Simulation summary

| compound | symmetry | functional | result |
|---|---|---|---|
| tetragonal ordered Hf₁.₅Zr₀.₅ZnIn | I4mm | PET-OMAD-S (machine-learned potential) | bulk modulus B_0 104 GPa |
| TiTa3V2N6 | R32 | r²SCAN | E_f -1.33 eV/atom |
| tetragonal ordered Cs₀.₅K₀.₅CaAs | P4mm | LDA | E_f -0.91 eV/atom |
| monoclinic CaHfO₃ | C2/m | r²SCAN | average distance from the Ca site to its 6 nearest neighbors 2.399 angstrom |